Within RPBE, substitutional S on the Al site at the Σ7(321)[-111] symmetric tilt grain boundary in CsCl-type NiAl (areal solute density 1.09 atoms/nm²) (remark: not checked against measurements) is found to have a segregation energy at the most favorable site relative to the corresponding bulk NiAl site, negative if segregating of -0.96 eV. A freestanding NW (wire axis ∥ [111], D = 0.98 nm) of Ta (tantalum) (Im-3m) (12 atoms per period) was studied in RPBE on rescaled r²SCAN geometries (remark: this method missed its lab check on elements' work functions), where its Φ equals 4.08 eV. CH3OH adsorbate on PtSi(011) with Si termination, indexed with axes b < a < c was studied in optB88-vdW//rev-vdW-DF2 (remark: the same calculation in rev-vdW-DF2 missed its lab check), where its chemisorption or physisorption energy (negative if bound) equals -0.81 eV and its E_f [CH4(g)/H2O(g)/H2(g) reference] equals 0.34 eV. Within transition-state theory on ωB97M-V//r²SCAN+rVV10, (cyclopentadienyl)trimethoxohafnium adsorbed on amorphous WO3, OH coverage 4.1 nm⁻² (native WOx model) (surface cell area 1.46 nm²) (remark: not checked against measurements; a structure isn't fully relaxed; one patch of a glass that a learned potential made; the adsorbed molecule has a nearly broken bond) is found to have an Arrhenius parameter E_a of molecular desorption at 250 °C of 1.85 eV, a lg(k_des/s⁻¹), molecular desorption, T = 150 °C of 0.7, a lg(k_des/s⁻¹), molecular desorption, T = 250 °C of 5.0, a lg(k_des/s⁻¹), molecular desorption, T = 350 °C of 7.8 and a lg(k_des/s⁻¹), molecular desorption, T = 450 °C of 9.9. the CH3⁺ + CHF2 + 2e⁻ fragmentation channel of gas-phase CH3CHF2 under electron impact (parent molecule: 1,1-difluoroethane) was studied in CCSD(T)//ωB97X-D3(BJ), where its thermodynamic threshold (T = 0 K) equals 13.92 eV. the reaction Rh(MeCp)(chd)* → Rh(cyclo[CH2CHCHCHCHCH])(MeCp)* + H* on Rh(111) (chd: 1,3-cyclohexadiene) was studied in rev-vdW-DF2 (remark: this method missed its lab check), where its E_a from the adsorbed reactant equals 0.72 eV and its E_a,app (from the gas-phase reactant) equals -0.63 eV. a single gas-phase pair of neutral Ne and Mg atoms (lowest-energy state found, zero impact parameter, as a function of c.m. collision energy) was studied in scalar-relativistic LDA (remark: not checked against measurements), where its distance of closest approach at 1 eV equals 1.798 angstrom, its distance of closest approach at 3 eV equals 1.495 angstrom, its distance of closest approach at 10 eV equals 1.230 angstrom, its distance of closest approach at 30 eV equals 1.011 angstrom, its distance of closest approach at 100 eV equals 0.772 angstrom and its distance of closest approach at 300 eV equals 0.513 angstrom. Within rev-vdW-DF2, the surface reaction CH2N* → CH2* + N* on the Si-terminated MnP-type RhSi(011) surface (axes b < a < c) (remark: not checked against measurements) is found to have a reaction energy with each species adsorbed separately of 0.88 eV. Within HSE06, Al on a lattice site complexed with S on a lattice site in Si (silicon) (charge 0, spin 1/2, about Cs symmetry, nucleus: Si with 4 Si at 2.35 to 2.36 Å, 3.65 Å from the atom with the most spin, mean of 2 alike) is found to have a net unpaired spin inside the atomic Voronoi polyhedron of 0.028 electrons, a l = 0 projected spin population in the atom's PAW sphere of 0.004 electrons, a p-orbital spin population in the atom's PAW sphere of 0.004 electrons and a d contribution to the site's PAW-sphere spin magnetisation of 0.002 electrons. Within ωB97X-D3(BJ), the SiCl(CH3)3 + CH3OH → Si(CH3)3(OCH3) + HCl TS (protolysis, gas phase) (on the singlet surface) is found to have a length of the forming H–Cl bond of 1.98 angstrom and a Mayer bond order between the bond-forming H and Cl atoms of 0.17. Within PBEsol, the band of the bend of OH bonded to Ga (the lower in wavenumber of 2 such; 2 modes per cell) on GaN(0001) with 0.75 ML OH and 0.25 ML H2O on the top-layer Ga atoms (1.0 nm² surface cell) (remark: the slab has an unscreened polarization field) is found to have a mean harmonic wavenumber weighted by IR intensity of 858 cm-1. Within CCSD(T)//ωB97X-D3(BJ), the appearance of Cl⁺ from gaseous HfCl3(NH2) under electron impact (co-products: HfCl2(NH2) + 2 e⁻) (remark: not checked against measurements) is found to have a thermodynamic threshold (T = 0 K) of 18.14 eV.